free pair of neutral boron and lutetium atoms, lowest electronic state found, relative to the separated-atom limit by scalar-relativistic LDA (remark: not checked against measurements) -> interaction energy (0.15 Å apart) 10516.1 eV, interaction energy (0.2 Å apart) 5794.2 eV, interaction energy (0.25 Å apart) 3504.4 eV, interaction energy (0.3 Å apart) 2274.6 eV, interaction energy (0.35 Å apart) 1540.5 eV, interaction energy (0.4 Å apart) 1069.0 eV
free pair of neutral scandium and lanthanum atoms, lowest electronic state found, relative to the separated-atom limit by scalar-relativistic PBE0 (remark: not checked against measurements) -> interaction energy (1.3 Å apart) 49.63 eV, interaction energy (1.4 Å apart) 33.03 eV, interaction energy (1.5 Å apart) 21.84 eV, interaction energy (1.6 Å apart) 14.16 eV, interaction energy (1.8 Å apart) 5.079 eV, interaction energy (2 Å apart) 0.736 eV
an isolated pair of neutral K and Mn atoms, lowest electronic state found, relative to the separate atoms by scalar-relativistic ωB97M-V (remark: not checked against measurements) -> interaction energy (3 Å apart) 0.235 eV, interaction energy (3.25 Å apart) 0.019 eV
free pair of neutral magnesium and chlorine atoms, lowest electronic state found, relative to the separated-atom limit by scalar-relativistic Hartree-Fock (remark: not checked against measurements) -> interaction energy (0.4 Å apart) 1001.9 eV, interaction energy (0.45 Å apart) 760.8 eV, interaction energy (0.5 Å apart) 562.1 eV, interaction energy (0.6 Å apart) 317.4 eV, interaction energy (0.7 Å apart) 191.4 eV, interaction energy (0.8 Å apart) 122.8 eV